1. CF₄/Ti(0001), clean surface, 0.84 intact molecules per nm²: r2SCAN+rVV10 (remark: the program warned about an electronic state; the slab's magnetism is unchecked; the slab's magnetism is probably much exaggerated) shortest nonbonded distance from adsorbate F to surface Ti 3.57 Å, largest change in C-F bond length on adsorption 0.002 Å